As3Y2Zr in I4/mmm by DFT-PBEsol -> heat of formation -1.43 eV atom⁻¹